Calculated properties

TASK gives an O vacancy with added N near the interface of amorphous Al2O3 on amorphous InGaZnO4 (0.6 Å into the amorphous Al2O3 from interface 1) (remark: one site in one model; the glass itself may hold the carrier; includes a wider rearrangement of the stack; the same calculation in HSE06 missed its lab check) a Fermi level above the amorphous InGaZnO<sub>4</sub> VBM at which charge states +3 and +2 have equal formation energy of 0.54 eV, a Fermi level above the amorphous InGaZnO<sub>4</sub> VBM at which charge states +2 and 0 have equal formation energy of 0.62 eV and a Fermi level above the amorphous InGaZnO<sub>4</sub> VBM at which charge states +2 and -1 have equal formation energy of 0.70 eV.

TASK gives interstitial H near the interface of amorphous HfO2 on amorphous InGaZnO4 (1.8 Å into the amorphous HfO2 from interface 1, bonded to 1 O at charge +1, bonded to 1 In + 1 Zn at charge -1) (remark: one site in one model; one charge is only metastable; its depth differs with its charge; the same calculation in HSE06 missed its lab check) a Fermi level above the amorphous InGaZnO<sub>4</sub> VBM at which charge states +1 and -1 have equal formation energy of 3.12 eV.

TASK gives oxygen-vacancy–nitrogen complex near the amorphous SiO<sub>2</sub>/amorphous InGaZnO<sub>4</sub> interface (model no. 2) (0.5 Å into the a-InGaZnO<sub>4</sub> from interface 1) (remark: one site in one model; one charge is only metastable; the glass itself may hold the carrier; includes a wider rearrangement of the stack; the same calculation in HSE06 missed its lab check) a Fermi level above the amorphous InGaZnO<sub>4</sub> VBM at which charge states +3 and +2 have equal formation energy of -0.40 eV, a Fermi level above the amorphous InGaZnO<sub>4</sub> VBM at which charge states +3 and 0 have equal formation energy of -0.16 eV and a Fermi level above the amorphous InGaZnO<sub>4</sub> VBM at which charge states +1 and 0 have equal formation energy of -0.63 eV.